Computed values

formula	symmetry	functional	result
MnRuRhZn	F-43m, #216	r²SCAN	E_f -0.2 eV atom⁻¹
Y2V2O7	P-1, #2	r2SCAN+U	B/G ratio 2.85; longitudinal sound velocity vL 6.41 km s⁻¹; transverse sound velocity 3.14 km s⁻¹; average sound velocity 3.52 km s⁻¹; Debye characteristic temperature 430 K; κph,min 1.2 W m-1 K-1
ScPtZn11	C2/m	r²SCAN	Sc 3d partial density of states at the Fermi level per eV per Sc atom 1.28; Pt 5d partial density of states at the Fermi level per eV per Pt atom 0.29; Zn 3d partial density of states at the Fermi level per eV per Zn atom 0.009
ordered SrIr2In0.5Ga1.5	P-4m2, #115	r²SCAN	imaginary part of the interband dielectric function at 0.5 eV 45; imaginary part of the interband dielectric function at 0.75 eV 36; imaginary part of the interband dielectric function at 1 eV 34; imaginary part of the interband dielectric function at 1.25 eV 26; imaginary part of the interband dielectric function at 1.5 eV 24; imaginary part of the interband dielectric function at 2 eV 23
Th2PuP3	Immm, #71	r²SCAN	closest Pu–P contact distance 2.90 Å; closest Th–P contact distance 2.91 Å
Ba3Si5	Cmcm, #63	r²SCAN	400–700 nm absorption cross section per volume of a sphere in water in the small-particle limit 13 μm²/μm³; 700–1350 nm absorption cross section per volume of a sphere in water in the small-particle limit 7.4 μm²/μm³
TaCuAl	Amm2, #38	r²SCAN	shear modulus μ 112 GPa; tensile modulus 280 GPa; Poisson's coefficient ν 0.25; density ρ 10.5 g cm⁻³; bulk modulus B 184 GPa; universal anisotropy 0.01
NiPt3Si4	P21/m, #11	r²SCAN	electronic density of states at the Fermi level N(EF) 0.25 per eV per atom
SnP2N4	Cmm2, #35	r2SCAN shifted to the HSE06 gap	direct absorption onset at α = 1 μm⁻¹ 3.91 eV; calculated absorption onset energy minus bandgap 0.08 eV; direct absorption onset at α = 10 μm⁻¹ 4.07 eV; direct absorption coefficient at 589 nm 0.00 per μm; theoretical maximum power conversion efficiency of a 0.5 μm thick solar cell from direct absorption 0.1 %
Pd3Cu	Imm2, #44	r²SCAN	average Bader charge of Pd -0.09 e; average Bader charge of Cu 0.28 e
TbV4Fe8	I4/mmm	r²SCAN	mean Tb Bader volume 16.2 Å³; mean V Bader volume 11.6 Å³; mean Fe Bader volume 14.2 Å³
KRuRhAs2	I-4m2	r²SCAN	Ru 4d partial density of states at the Fermi level per eV per Ru atom 0.48; Rh 4d partial density of states at the Fermi level per eV per Rh atom 0.29; As 4s partial density of states at the Fermi level per eV per As atom 0.017; As 4p partial density of states at the Fermi level per eV per As atom 0.23
CaIr2	P63/mmc, #194	r²SCAN	elastic stiffness constant C11 313 GPa; elastic stiffness constant C12 142 GPa; elastic stiffness constant C13 111 GPa; elastic stiffness constant C33 309 GPa; elastic stiffness constant C44 63.6 GPa
ThPa4O10	R-3m, #166	r²SCAN	total DOS at the Fermi energy calculated with SOC 0.67 per eV per atom
NaLi2PS4	I-42m, #121	r²SCAN	E_f -1.1 eV atom⁻¹
Pt2AuIn4	R-3m	r²SCAN	average Bader charge of Pt -1.15 e; average Bader charge of Au -0.66 e; average Bader charge of In 0.74 e
Mg2Ti	P-3m1, #164	r²SCAN	ωp 3.50 eV; r.m.s. Fermi speed 4.41 ×10⁵ m/s; ρλ 19.5 ×10⁻¹⁶ Ω m²; lowest Drude plasma frequency 1.24 eV; maximum Drude plasma frequency 4.20 eV; figure of merit ρλ along the optimal transport axis 13.8 ×10⁻¹⁶ Ω m²
ThMgIr2H6	R-3m, #166	r²SCAN	formation energy relative to the convex hull 0.0 meV atom⁻¹; cohesive energy 4.14 eV atom⁻¹; density ρ 11.19 g cm⁻³; ΔEf with SOC -0.541 eV atom⁻¹
ScNiPt2	P4/mmm	r²SCAN	average interband contribution to Im(ε) in the 800–2500 nm range 23
GeSF2	Pnna, #52	r2SCAN+rVV10	band-gap shift per unit pressure -140 meV/GPa; calculated volume deformation potential of the band gap aV 1.56 eV; calculated slope of the minimum direct gap vs. ln(V/V0) 1.56 eV; bulk modulus B 11.2 GPa
Ho4Ni10Ga21	C2/m	r²SCAN	Ga 4p orbital occupancy per atom 2.2; DOS-weighted average of E − EF over occupied Ga 4p states -3.87 eV
Li4Sc3PuSe8	R-3m, #166	r²SCAN	net magnetization 0.3 μ_B/atom
Rb2TlGaBr4	P2/m, #10	r2SCAN+rVV10	closest Ga–Br contact distance 3.20 Å; closest Tl–Br contact distance 3.29 Å; closest Rb–Br contact distance 3.35 Å
Cu2CoO3	Pmmn	r2SCAN+U	elastic stiffness constant C11 338 GPa; elastic stiffness constant C12 110 GPa; elastic stiffness constant C13 102 GPa; elastic stiffness constant C22 156 GPa; elastic stiffness constant C23 65.3 GPa; elastic stiffness constant C33 118 GPa